DFT results

Q: What does PBEsol ΔSCF on r2SCAN+rVV10 geometries give for a Mn atom (in C3MnO3; bonded to 3 C, and to 2 O of the surface) of the adsorbed product of the step O-H* + Mn(MeCp)(CO)3 → O-Mn(CO)3* + MeCpH on (101)-oriented α-cristobalite SiO2 with a single-silanol surface concentration of 4.9 × 10¹⁴ cm⁻² (adsorbed at an areal density of 0.61/nm²) (remark: its lab check passed, but had no case like this; its calibration, in a metal, may not carry over; the product may have lower forms; less sure for a transition metal in a compound)?
A: The core-level Mn 2p3/2 binding energy (from the vacuum level of the adsorbate-free surface, calibrated to one measured line) is 646.82 eV.